Calculated properties

The (100) surface of Sc6TcPd5 [Cmmm] was studied in DFT-r2SCAN, where its work function equals 3.83 eV.
Fe4Ni [Fmmm] was studied in r²SCAN+rVV10, where its largest atomic moment equals 2.83 μB, its magnetisation equals 2.33 T, its size of the spin polarisation at Fermi level equals 66 % and its lead of parallel spins over the best other order equals 36 meV per magnetic atom. When Fe0.8Ni0.2 (alloy) is measured, the saturation moment per atom is 2.22 μB.
InS [Pnnm] was studied in DFT-r2SCAN, where its electronic permittivity by r2SCAN equals 7.84.
The (01-12) surface of Hf5Tl2C3 [R-3m] was studied in DFT-r2SCAN, where its surface energy equals 1.91 J/m².
Within DFT-r2SCAN, rhombohedral Hg4TlSe5 [R3m, no. 160] is found to have a shear modulus of 8 GPa and a Young's modulus of 22 GPa.
Within r²SCAN+rVV10, monoclinic Nb2Te3 [C2/m, no. 12] is found to have an elongation of the equilibrium shape of 1.02, a flatness of the equilibrium shape of 2.75, a share of the equilibrium shape on its main form of face of 55 %, a mean surface energy of the equilibrium shape of 0.46 J/m², a formation energy of a 5 nm particle of -0.426 eV per atom and a sphericity of the equilibrium shape of 0.76.
tetragonal CdCu2Sm2 [P4/mbm, no. 127] was studied in r²SCAN+rVV10, where its energy of formation equals -0.29 eV per atom.
orthorhombic Mo5Ta7 [Cmmm, no. 65] was studied in DFT-r2SCAN, where its elongation of the equilibrium shape equals 1.01, its flatness of the equilibrium shape equals 1.01, its share of the equilibrium shape on its main form of face equals 25 %, its mean surface energy of the equilibrium shape equals 2.91 J/m², its formation energy of a 5 nm particle equals 0.267 eV per atom and its sphericity of the equilibrium shape equals 0.95.
Within r²SCANh, BiCu8In7Se8S8 [C2] is found to have a density of 5.40 g/cm³ and an energy above competing phases of 28 meV/atom.
Within DD-RSH-CAM with spin-orbit coupling, BiMg2VO6 [Cmcm] is found to have a computed excess of the least direct gap over the band gap by DD-RSH-CAM of 0.01 eV.
rhombohedral HgZn7O16 [R-3, no. 148] was studied in G0W0@r²SCAN, before the exciton, where its computed band gap by G0W0, before the exciton equals 4.19 eV.
Within DFT-r2SCAN, the (11-23) facet of rhombohedral Ga2RhFe4 [R-3m, no. 166] is found to have a work function of 4.44 eV.